Calculated properties

Within r2SCAN on HSE06 geometries, interstitial N in diamond cubic Si (space group Fd-3m) (charge 0, spin 1/2, about Cs symmetry, nucleus: Si with 4 Si at 2.37 to 2.46 Å, 3.29 Å from the atom with the most spin) is found to have a local spin population from Voronoi analysis of 0.050 electrons.
NH2(a) → NH(a) + H(a) on the Al-terminated (100) face of RuAl was studied in harmonic transition-state theory on rev-vdW-DF2 (remark: this method missed its lab check on barriers), where its log10 of the forward rate constant in s⁻¹ at 200 °C equals -0.8, its log10 of the forward rate constant in s⁻¹ at 300 °C equals 1.7, its log10 of the forward rate constant in s⁻¹ at 400 °C equals 3.4 and its 300 °C reverse rate constant per site at unit coverages, log10(k/s⁻¹) equals 6.1.
the gas-phase dissociation SiClI⁺ → SiCl⁺ + I was studied in ωB97M-V//ωB97X-D3(BJ) (remark: not checked against measurements), where its reaction energy for dissociation at 0 K equals 0.91 eV.
An In atom (neighbours O at 2.05, 2.08, 2.14, 2.15 and 2.18 Å; nearest metal Zn at 3.03 Å; 5.15 Å from the defect) at an O vacancy holding one H (charge 0; as H on metal; the missing O was bonded to 1 Ga and 2 Zn; nearest metals Ga at 1.7 Å, Zn at 1.8 Å, Zn at 1.8 Å, In at 3.1 Å and Zn at 3.5 Å) in amorphous InGaZnO4 of low density (5.24 g/cm³) was studied in LAK on r2SCAN geometries (remark: not checked against measurements; a learned potential made the glass; it may ionize in a larger cell; the isotropic part lacks core polarization; this form is never the stable one in HSE06), where its ¹¹⁵In isotropic hyperfine coupling constant equals 95.0 MHz, its ¹¹⁵In HFCC (smallest-magnitude principal component) equals 91.0 MHz, its ¹¹⁵In A-tensor principal value (middle by absolute value) equals 92.0 MHz and its ¹¹⁵In A-tensor principal value (largest by absolute value) equals 100 MHz.
W grown pseudomorphically on the clean TiC(100) surface was studied in rev-vdW-DF2 (remark: the same calculation in r2SCAN+rVV10 missed its lab check on wetting), where its energy cost per film atom of growing monolayer 1 from strain-free bulk metal (negative when wetting is favoured) equals 1.54 eV, its formation energy per atom of monolayer 2 relative to the unstrained bulk metal equals 0.00 eV, its formation energy per atom of monolayer 3 relative to the unstrained bulk metal equals 0.34 eV, its first-monolayer wetting energy per unit area relative to the bulk metal (negative = wetting) equals 2.65 J m⁻² and its −E_ads per atom for the first monolayer, relative to free atoms (positive = bound) equals 7.19 eV.
Within ωB97M-V/SMD//B3LYP-D4 with no outer waters, the [Pt(NH3)2(H2O)2]²⁺ complex in water (four-coordinate square planar, total spin 0) is found to have an energy of the highest occupied molecular orbital of -9.982 eV, a LUMO eigenvalue (state may have diffuse character) of 0.560 eV, a ΔG_solv (implicit solvent) of -908.4 kJ/mol and a μ (center-of-mass origin) of 0.51 D.
Within scalar-relativistic r2SCAN, the Cr + Sb system (two neutral atoms in free space) (lowest state identified, atoms colliding head-on, vs. initial relative kinetic energy) (remark: not checked against measurements) is found to have a minimum interatomic separation R_min in a collision at 1 eV of 1.972 Å, a minimum interatomic separation R_min in a collision at 3 eV of 1.861 Å, a minimum interatomic separation R_min in a collision at 10 eV of 1.657 Å, a minimum interatomic separation R_min in a collision at 30 eV of 1.409 Å, a minimum interatomic separation R_min in a collision at 100 eV of 1.124 Å and a minimum interatomic separation R_min in a collision at 300 eV of 0.857 Å.
Within HSE06 on r2SCAN+rVV10 geometries, GaN in the flat-layer P6_3/mmc-type hexagonal structure (planarity imposed), cation sites 18.8% occupied by Ge and 6.25% vacant for charge neutrality (fully relaxed, single Ga36Ge9N48 SQS) (remark: not checked against measurements) is found to have a valence-band-edge shift from the wurtzite phase, referenced to the anions of -0.03 eV and a conduction band edge position relative to the wurtzite conduction band edge, aligned at the anions of -0.10 eV.
P at an interstitial site (P_i) in sapphire (aluminum(III) oxide) (+3 charge state, 1 × 10²⁰ defects per cm³, excluding phonon scattering by free carriers) was studied in PBEsol (partly with r2SCAN force constants) + T-matrix and Boltzmann transport (remark: the same calculation in r2SCAN missed its lab check on dopants that give free carriers; the defect's scattering is probably a little low), where its avg. phonon-defect scattering rate (ΔIFC only, f = 2 THz) equals 1.6 ns⁻¹, its avg. phonon-defect scattering rate (ΔIFC only, f = 3 THz) equals 9.3 ns⁻¹, its avg. phonon-defect scattering rate (ΔIFC only, f = 4 THz) equals 41 ns⁻¹, its avg. phonon-defect scattering rate (ΔIFC only, f = 6 THz) equals 350 ns⁻¹, its avg. phonon-defect scattering rate (ΔIFC only, f = 8 THz) equals 300 ns⁻¹ and its avg. phonon-defect scattering rate (ΔIFC only, f = 12 THz) equals 280 ns⁻¹.
A gain peak (mostly the Si-O stretch of OH bonded to Si; the higher in wavenumber of 2 such) in the infrared difference spectrum (after less before, reacting groups only, field normal to the surface, 20 cm-1 line width) of the step O-SiHCl2* + H2O → O-SiHCl(OH)* + HCl (earlier: SiHCl3 binds at O-H and loses Cl as HCl) on OH-terminated amorphous SiO2 (4.1 OH nm⁻²) (1.5 nm² supercell) was studied in r2SCAN+rVV10 (remark: such values missed their lab check in r2SCAN+rVV10; one small patch, and a learned potential made the glass; the product may have lower forms), where its harm. freq. equals 1025 1/cm.
the surface reaction ZnCl(ads) + H(ads) → Zn(ads) + HCl(ads) on Ir(111) was studied in optB88-vdW//rev-vdW-DF2 (remark: this method puts whole depositions too far uphill), where its reaction energy at infinite separation of the adsorbed species equals 1.39 eV.
Within HSE06, a regular O atom near the interface of amorphous SiO2 on β-Ga2O3(-201) (1.3 Å into the amorphous SiO2 from interface 2, total charge +1, reaction: among the atoms of O-H, a step that breaks Ga-O, Ga-O and O-H and forms O-H) (remark: one path at one site in one model; a more direct path may be much lower; the products have a lower arrangement; not checked against measurements) is found to have an activation energy for the reverse reaction, Ea,r of 0.13 eV.
Within HSE06 (relaxed in HSE06), a single N-for-O substitution in an amorphous oxide with cation composition In:Ga:Zn = 4:1:1 (original O coordination: 1 Ga at 2.00 Å, 1 Zn at 2.07 Å, 2 In at 2.27 and 2.30 Å, electron chemical potential at the CBM, referred to half a molecule each of N2 and O2) (remark: a learned potential made the glass; not checked against measurements, and a related check on crystals missed; one site in one model; includes a lasting rearrangement of the glass) is found to have a defect formation energy E^f[X^q] for q = 0 of 4.99 eV.
An O atom (bonded to 2 In and 1 Ga; 2.96 Å from the defect) at an O vacancy holding one H (charge +1; as H on metal; the missing O was bonded to 2 In, 1 Ga and 1 Zn; nearest metals In at 2.1 Å, In at 2.3 Å, Ga at 2.3 Å, Zn at 3.0 Å and Zn at 3.4 Å) in amorphous oxide with a metal composition of In:Ga:Zn = 2:1:3 was studied in HSE06 on r2SCAN geometries (remark: such values missed their lab check; a learned potential made the glass), where its oxygen-17 quadrupolar coupling C_Q equals -5.28 MHz.
O adatom on Ru(0001) precovered with 11.8 O atoms per nm² (1.02 nm² surface supercell) was studied in rev-vdW-DF2 (remark: this method missed its lab check on clean surfaces), where its formation energy (reference species: H2O(g), H2(g)) equals 0.56 eV and its adsorption energy relative to that on the clean surface (positive = destabilized) equals 1.19 eV.
the gas-phase dissociation MoO2(OMe)2⁻ → MoO(OMe)2 + O⁻ was studied in ωB97M-V//ωB97X-D3(BJ) (remark: not checked against measurements; unsure, as CCSD(T) disagrees; a ground state's spin is unsure), where its reaction energy for dissociation at 0 K equals 6.31 eV.